With MACE-MPA-0 (machine-learned potential), we obtain for rhombohedral SnAu₂Ba [R3̄m] a shear modulus (Hill average) of 16.69 GPa, a Young's modulus (Hill average) of 43.79 GPa, an elastic constant C11 of 71.48 GPa, an elastic constant C12 of 35.74 GPa, an elastic constant C13 of 23.93 GPa and an elastic constant C33 of 49.79 GPa.
With MACE-MPA-0 (machine-learned potential), we obtain for MnRh5In4 [P4/mmm] a shear modulus (Hill average) of 54.68 GPa, a Young's modulus (Hill average) of 146.3 GPa, an elastic constant C11 of 189.6 GPa, an elastic constant C12 of 126.5 GPa, an elastic constant C13 of 131.5 GPa and an elastic constant C33 of 192.2 GPa.
With PBEsol, we obtain for cubic Ca₃PBr₃ [Pm3̄m] a shear modulus (Hill average) of 25.83 GPa, a Young's modulus (Hill average) of 63.76 GPa, an elastic constant C11 of 95.11 GPa and an elastic constant C12 of 12.45 GPa.
Calculations on Cs2Sr2PAs [P4mm] with SevenNet-l3i5+D3(BJ) (machine-learned potential) yield a shear modulus (Hill average) of 5.03 GPa, a Young's modulus (Hill average) of 13.76 GPa, an elastic constant C11 of 31.29 GPa, an elastic constant C12 of 6.97 GPa, an elastic constant C13 of 11.20 GPa and an elastic constant C33 of 34.28 GPa.
With r²SCAN, we obtain for Sr2PAt [R-3m] a shear modulus (Hill average) of 19.16 GPa, a Young's modulus (Hill average) of 47.51 GPa, an elastic constant C11 of 62.69 GPa, an elastic constant C12 of 16.98 GPa, an elastic constant C13 of 17.33 GPa and an elastic constant C33 of 47.46 GPa.
With MACE-MPA-0 (machine-learned potential), we obtain for orthorhombic In₃As₂Sb [Cmc2₁] a shear modulus (Hill average) of 19.41 GPa, a Young's modulus (Hill average) of 51.09 GPa, a Poisson's ratio (Hill average) of 0.316, a Vickers hardness (empirical estimate) of 2.930 GPa, a longitudinal speed of sound in a polycrystal of 3.666 km/s and a transverse speed of sound in a polycrystal of 1.901 km/s.
With SevenNet-0 (machine-learned potential), we obtain for orthorhombic Pb₂CaTe₃ [Immm] a shear modulus (Hill average) of 19.88 GPa, a Young's modulus (Hill average) of 50.41 GPa, a Poisson's ratio (Hill average) of 0.268, a longitudinal speed of sound in a polycrystal of 3.067 km/s, a transverse speed of sound in a polycrystal of 1.727 km/s and an elastic Debye temperature of 175.3 K.
With PET-OMAD-S (machine-learned potential), we obtain for orthorhombic MoTiHf₂N₂ [Amm2] a shear modulus (Hill average) of 115.2 GPa, a Young's modulus (Hill average) of 293.7 GPa, a Poisson's ratio (Hill average) of 0.275, a longitudinal speed of sound in a polycrystal of 5.845 km/s, a transverse speed of sound in a polycrystal of 3.256 km/s and an elastic Debye temperature of 453.6 K.
Calculations on rhombohedral Pt₃SrBa₃ [R3̄] with PET-OMat-S (machine-learned potential) yield a shear modulus (Hill average) of 12.23 GPa, a Young's modulus (Hill average) of 32.07 GPa, an elastic constant C11 of 41.19 GPa, an elastic constant C12 of 14.86 GPa, an elastic constant C13 of 24.16 GPa and an elastic constant C33 of 53.21 GPa.
With MACE-MPA-0 (machine-learned potential), we obtain for tetragonal Ni₆Fe₆CoMn₃ [I4mm] a shear modulus (Hill average) of 73.09 GPa, a Young's modulus (Hill average) of 188.8 GPa, a highest zone-centre vibration of the computed cell of 263.3 cm⁻¹, an energy of mixing from Mn2Fe3Ni3 and Co2Fe3Ni3 in the P4mm structure of 4.485 meV/atom, a Poisson's ratio (Hill average) of 0.291 and a longitudinal speed of sound in a polycrystal of 5.523 km/s.
Calculations on orthorhombic Au₂Ag₂K₄SeS₃ [Imm2] with MACE-MPA-0 (machine-learned potential) yield a shear modulus (Hill average) of 15.28 GPa, a Young's modulus (Hill average) of 39.77 GPa, a highest zone-centre vibration of the computed cell of 250.9 cm⁻¹, an energy of mixing from K2AgAuS2 and K2AgAuSe2 in the P-6m2 structure of -1.828 meV/atom, a Poisson's ratio (Hill average) of 0.301 and a longitudinal speed of sound in a polycrystal of 3.329 km/s.
With SevenNet-0 (machine-learned potential), we obtain for LaBS3 [P21/m] a shear modulus (Hill average) of 13.68 GPa, a Young's modulus (Hill average) of 36.53 GPa, a Poisson's ratio (Hill average) of 0.336, a longitudinal speed of sound in a polycrystal of 3.850 km/s, a transverse speed of sound in a polycrystal of 1.916 km/s and an elastic Debye temperature of 228.7 K.
Calculations on orthorhombic Rb₂SSe₂ [Cmc2₁] with PET-OMat-S (machine-learned potential) yield a shear modulus (Hill average) of 5.90 GPa, a Young's modulus (Hill average) of 15.04 GPa, a highest zone-centre vibration of the computed cell of 339.2 cm⁻¹, a Poisson's ratio (Hill average) of 0.275, a longitudinal speed of sound in a polycrystal of 2.373 km/s and a transverse speed of sound in a polycrystal of 1.322 km/s.
Calculations on orthorhombic Mo₁₀W₃TiTa₂ [Pmmm] with EAM (force field) yield a shear modulus (Hill average) of 114.0 GPa, a Young's modulus (Hill average) of 298.9 GPa, a highest zone-centre vibration of the computed cell of 292.5 cm⁻¹, an energy of mixing from TaW2Mo5 and TaTi2Mo5 in the P42/mmc structure of 0.271 meV/atom, a Poisson's ratio (Hill average) of 0.311 and a longitudinal speed of sound in a polycrystal of 5.783 km/s.
With SevenNet-0 (machine-learned potential), we obtain for hexagonal Al₃Co₂RhHf₃ [P6̄2m] a shear modulus (Hill average) of 31.79 GPa, a Young's modulus (Hill average) of 88.65 GPa, an elastic constant C11 of 184.1 GPa, an elastic constant C12 of 127.5 GPa, an elastic constant C13 of 123.0 GPa and an elastic constant C33 of 151.8 GPa.
Calculations on Hf3Co6B3SiGe2 [Fmm2] with PET-OMat-S (machine-learned potential) yield a shear modulus (Hill average) of 108.9 GPa, a Young's modulus (Hill average) of 276.5 GPa, a highest zone-centre vibration of the computed cell of 519.4 cm⁻¹, an energy of mixing from HfCo2BSi and HfCo2BGe in the I4mm structure of 2.813 meV/atom, a Poisson's ratio (Hill average) of 0.270 and a longitudinal speed of sound in a polycrystal of 5.863 km/s.
Calculations on MgSc4PdCu2 [R-3m] with PET-OMAD-S (machine-learned potential) yield a shear modulus (Hill average) of 31.53 GPa, a Young's modulus (Hill average) of 83.86 GPa, an elastic constant C11 of 135.0 GPa, an elastic constant C12 of 63.27 GPa, an elastic constant C13 of 48.73 GPa and an elastic constant C33 of 147.6 GPa.
Calculations on CsICl6 [R-3m] with PET-OMat-S (machine-learned potential) yield a shear modulus (Hill average) of 1.74 GPa, a Young's modulus (Hill average) of 4.65 GPa, an elastic constant C11 of 5.57 GPa, an elastic constant C12 of 3.25 GPa, an elastic constant C13 of 3.16 GPa and an elastic constant C33 of 16.60 GPa.
With PET-OMat-S (machine-learned potential), we obtain for hexagonal AuV₄C₃ [P6₃/mmc] a shear modulus (Hill average) of 109.2 GPa, a Young's modulus (Hill average) of 280.0 GPa, an elastic constant C11 of 389.2 GPa, an elastic constant C12 of 126.5 GPa, an elastic constant C13 of 138.3 GPa and an elastic constant C33 of 346.2 GPa.
Calculations on hexagonal Al₃NiTi₂ [P6₃/mmc] with SevenNet-0 (machine-learned potential) yield a shear modulus (Hill average) of 58.45 GPa, a Young's modulus (Hill average) of 154.2 GPa, an elastic constant C11 of 221.5 GPa, an elastic constant C12 of 106.2 GPa, an elastic constant C13 of 100.5 GPa and an elastic constant C33 of 219.0 GPa.
With SevenNet-0 (machine-learned potential), we obtain for TiCo8 [I4/mmm] a shear modulus (Hill average) of 66.57 GPa, a Young's modulus (Hill average) of 172.4 GPa, an elastic constant C11 of 260.5 GPa, an elastic constant C12 of 40.31 GPa, an elastic constant C13 of 116.4 GPa and an elastic constant C33 of 192.6 GPa.
Calculations on Ni2CuAl2 [P3m1] with EAM (force field) yield a shear modulus (Hill average) of 18.50 GPa, a Young's modulus (Hill average) of 52.27 GPa, an elastic constant C11 of 128.4 GPa, an elastic constant C12 of 105.5 GPa, an elastic constant C13 of 69.78 GPa and an elastic constant C33 of 151.6 GPa.
Calculations on Nb5Al3 [I4/mcm] with PET-OMAD-S (machine-learned potential) yield a shear modulus (Hill average) of 70.14 GPa, a Young's modulus (Hill average) of 180.8 GPa, an elastic constant C11 of 266.0 GPa, an elastic constant C12 of 78.18 GPa, an elastic constant C13 of 84.90 GPa and an elastic constant C33 of 259.4 GPa.
Calculations on Ba4SnPbBi5 [Pm] with PET-OMat-S (machine-learned potential) yield a shear modulus (Hill average) of 12.69 GPa, a Young's modulus (Hill average) of 33.22 GPa, a highest zone-centre vibration of the computed cell of 118.2 cm⁻¹, an energy of mixing from Ba4Sn2Bi5 and Ba4Pb2Bi5 in the P2/m structure of -0.167 meV/atom, a Poisson's ratio (Hill average) of 0.309 and a longitudinal speed of sound in a polycrystal of 2.504 km/s.